First-principles data

We ran ωB97M-V/SMD//B3LYP-D4 with no outer waters on aqueous [As(C2O4)(OH)4]⁻ (octahedral, singlet, ligand bound by 2 carboxyl O; ligand, in any protonation state: oxalate) and found that its As–O(carboxyl) Wiberg bond index is 0.43, its smallest Wiberg bond order among the As–OH bonds is 0.67 and its greatest Wiberg bond index from As to a hydroxido ligand is 0.68.